Computed values

Task: estimate the ωB97M-V/C-PCM//B3LYP-D4 result for the aqueous cleavage of the Hf-O bond of Hf(OH)3-OTi(OH)3 (a cluster model of doped or mixed HfO2) by F⁻ (3 further explicit waters, etchant at 1 mol/L, an alternative to the lowest path found, a path on which the metal first binds the new group) (remark: this method missed its lab check; the metal has fewer neighbors than in many solids, so may react far more easily than its film; the metal may hold too few waters; ωB97M-V's barriers on metals are below measured ones; forms with a further bridge, which can be much lower, were left out).
Answer: Gibbs energy barrier at 25 °C (largest rise from the reactants or any minimum reached first) 90.2 kJ/mol

Task: estimate the r2SCAN-D4/SMD//B3LYP-D4 result for the reaction in which H3PO4 in water splits the Si–N bond of SiH-NH at one vertex of a Si4(NH)6 cage mimicking silicon nitride (all other vertices bearing H) (3 further explicit waters, etchant at 1 mol/L, direct path with no adduct) (remark: this method missed its lab check; ωB97M-V's Si-N barriers are far below those from measured etch rates).
Answer: Gibbs energy barrier at 25 °C (largest rise from the reactants or any minimum reached first) 5.7 kJ/mol and log10 of the Eyring rate per bond in s⁻¹ (25 °C, 1 mol/L of etchant) 11.8

Task: estimate the ωB97M-V/SMD//B3LYP-D4 result for the oxidation of the Ge–Sn linkage in the GeSn model compound GeH2(OH)–SnH3 with AcOOH in H2O (3 further explicit waters, etchant at 1 mol/L, one-step oxidation) (remark: this method missed its lab check; B3LYP-D4 and ωB97M-V disagree, so the saddle may be misplaced; probably too high, as this functional overestimates saddles with a long O-O bond).
Answer: Gibbs energy barrier at 25 °C (largest rise from the reactants or any minimum reached first) 123.3 kJ/mol, log10 of the Eyring rate per bond in s⁻¹ (25 °C, 1 mol/L of etchant) -8.8 and log10 of the second-order Eyring rate constant per bond in L mol⁻¹ s⁻¹ (25 °C, dilute limit) -8.8

Task: estimate the PBE0-D3(BJ)/SMD//B3LYP-D4 result for hydrolysis of the Ge–Si bond in the SiGe cluster model Ge(SiH3)2F-SiH3 by H2O in aqueous solution (3 further explicit waters, in pure water, an alternative to the lowest path found, direct path with no adduct) (remark: this method missed its lab check; ωB97M-V's barriers for Ge and SiGe are far above those from measured etch rates).
Answer: Gibbs energy barrier at 25 °C (largest rise from the reactants or any minimum reached first) 166.2 kJ/mol

Q: What does r2SCAN-D4/SMD//B3LYP-D4 give for the aqueous cleavage of the Si-O bond of Si(OH)2F-OSi(OH)3 (a cluster model of SiO2) by water (helped by ethylenediamine) (3 further explicit waters, etchant at 1 mol/L, associative path) (remark: this method missed its lab check)?
A: The Gibbs energy barrier at 25 °C (largest rise from the reactants or any minimum reached first) is 48.3 kJ/mol and the log10 of the Eyring rate per bond in s⁻¹ (25 °C, 1 mol/L of etchant) is 4.3.

Q: What does r2SCAN-D4/SMD//B3LYP-D4 give for HF2⁻-mediated Si–O bond scission in the SiO2 model cluster SiF3-OSi(OH)F2 in water (3 further explicit waters, etchant at 1 mol/L, associative path) (remark: this method missed its lab check)?
A: The Gibbs energy barrier at 25 °C (largest rise from the reactants or any minimum reached first) is 19.8 kJ/mol and the log10 of the Eyring rate per bond in s⁻¹ (25 °C, 1 mol/L of etchant) is 9.3.

Task: estimate the ωB97M-V/C-PCM//B3LYP-D4 result for hydrolysis of the Si–Ge bond in the SiGe cluster model Si(GeH3)2F-GeH3 by H2O in aqueous solution (3 further explicit waters, in pure water, associative path) (remark: this method missed its lab check; ωB97M-V's barriers for Ge and SiGe are far above those from measured etch rates).
Answer: Gibbs energy barrier at 25 °C (largest rise from the reactants or any minimum reached first) 94.2 kJ/mol and log10 of the Eyring rate per bond in s⁻¹ (25 °C, in pure water) -3.7

Q: What does ωB97M-V/SMD//B3LYP-D4 give for HF attack on SiH(OH)2–OSiH3 (molecular model of hydridosilsesquioxane) in water with cleavage of the Si–O bond (3 further explicit waters, etchant at 1 mol/L, associative path) (remark: this method missed its lab check)?
A: The Gibbs energy barrier at 25 °C (largest rise from the reactants or any minimum reached first) is 53.9 kJ/mol, the log10 of the Eyring rate per bond in s⁻¹ (25 °C, 1 mol/L of etchant) is 3.3 and the log10 of the second-order Eyring rate constant per bond in L mol⁻¹ s⁻¹ (25 °C, dilute limit) is 3.3.

Q: What does ωB97M-V/SMD//B3LYP-D4 give for the aqueous cleavage of the Si-O bond of Si(OH)-O at a bridgehead of the cage Si(OSiH2O)3SiH (a cluster model of SiO2) by HF (3 further explicit waters, etchant at 1 mol/L, associative path) (remark: this method missed its lab check)?
A: The Gibbs energy barrier at 25 °C (largest rise from the reactants or any minimum reached first) is 57.1 kJ/mol, the log10 of the Eyring rate per bond in s⁻¹ (25 °C, 1 mol/L of etchant) is 2.8 and the log10 of the second-order Eyring rate constant per bond in L mol⁻¹ s⁻¹ (25 °C, dilute limit) is 2.8.

Q: What does LC-ωPBE-D3(BJ)/SMD//B3LYP-D4 give for hydrolysis of the Ge–O bond in the GeO2 cluster model Ge(OH)3-OGeH3 by H2O in aqueous solution (3 further explicit waters, in pure water, an alternative to the lowest path found, associative path) (remark: this method missed its lab check)?
A: The Gibbs energy barrier at 25 °C (largest rise from the reactants or any minimum reached first) is 68.0 kJ/mol.

Task: estimate the ωB97M-V/C-PCM//B3LYP-D4 result for the aqueous cleavage of the Si-O bond of Si(CH3)3-OSi(OH)3 (a cluster model of a silylated oxide or low-k film) by OH⁻ (3 further explicit waters, etchant at 1 mol/L, associative path) (remark: this method missed its lab check).
Answer: Gibbs energy barrier at 25 °C (largest rise from the reactants or any minimum reached first) 79.2 kJ/mol and log10 of the Eyring rate per bond in s⁻¹ (25 °C, 1 mol/L of etchant) -1.1

Q: What does ωB97M-V/SMD//B3LYP-D4 give for the aqueous cleavage of the Si-O bond of SiF3-OSi(OH)2F (a cluster model of SiO2) by H3PO4 (3 further explicit waters, etchant at 1 mol/L, an alternative to the lowest path found, associative path) (remark: this method missed its lab check)?
A: The Gibbs energy barrier at 25 °C (largest rise from the reactants or any minimum reached first) is 48.9 kJ/mol.